Computed values

[PET-OMat-S+D3(BJ) (machine-learned potential)] Zn6SeSTe4 in I222, no. 23, -2.4% (010) biaxial strain: strain energy per atom = 9.333 meV atom⁻¹, average of the two in-plane principal stresses (tension taken as positive) = -2.797 GPa
[r²SCAN] lead cadmium selenide Pb3CdSe4 in C2/m, no. 12, -1.5% (010) biaxial strain (remark: without LO-TO splitting): top zone-centre optical mode = 157 cm^-1
[r2SCAN+SOC] vanadium diphosphide (VP2) in C2/m, no. 12: volume = 13.6 A^3/atom
[GGA-PBEsol] lead tin sulfide Pb7SnS8 in Fm-3m, no. 225: lowest zone-center optical phonon frequency (negative if imaginary) = -25.49 cm^-1